* PbBi2Te2Se2 (space group P2/m), +1.5% uniaxial strain along [100]: rev-vdW-DF2 mean atomic volume 32.2 Å³ per atom
* BaAlTe2F (space group P4/mmm): DFT-LDA mean atomic volume 24.8 Å³ per atom
* Ni3CuAl2 (space group P3m1), +2.4% biaxial strain in the (11-20) plane: r2SCAN meta-GGA mean atomic volume 12.2 Å³ per atom
* LiNbRhGa (space group F-43m): DFT (PBEsol) mean atomic volume 14.0 Å³ per atom
* MgNbCo2 (space group Fm-3m): DFT (PBEsol) mean atomic volume 13.3 Å³ per atom
* MgZn5Se6 (space group R3): MACE-MPA-0 (machine-learned potential) mean atomic volume 24.3 Å³ per atom
* BaSrPdAg3Ga4 (space group I2_12_12_1), under uniaxial strain of +4.5% in the [001] direction: PET-MAD-S 1.6 (machine-learned potential) mean atomic volume 22.3 Å³ per atom
* Cr3GaC2 (space group P6_3/mmc), under uniaxial strain of -0.5% in the [11-20] direction: DFT (PBEsol) mean atomic volume 10.0 Å³ per atom
* Y3Sc3Al2N8 (space group R3m), under uniaxial strain of +0.75% in the [1-100] direction: PET-OMAD-S (machine-learned potential) mean atomic volume 11.6 Å³ per atom
* ReTiSe4 (space group Cmmm): DFT (PBEsol) mean atomic volume 20.9 Å³ per atom
* Mg4Pt2GaPb (space group P-6m2): mBEEF mean atomic volume 18.9 Å³ per atom
* Ga2AlAsSe3 (space group Cm): r2SCAN meta-GGA mean atomic volume 24.5 Å³ per atom